- W(CO)6 adsorbed on Ru(0001), with a quarter layer of O in hcp hollows (2×2), coverage 0.99 per nm², intact: r2SCAN+rVV10 (remark: at best metastable, as a reacted form is lower in r2SCAN+rVV10) shortest bond from adsorbate W to surface Ru 2.82 Å, shortest bond from adsorbate C to surface Ru 2.17 Å, shortest bond from adsorbate O to surface Ru 2.11 Å, largest-magnitude change in C-O bond length on adsorption (signed) 0.098 Å, largest-magnitude change in W-C bond length on adsorption (signed) 0.043 Å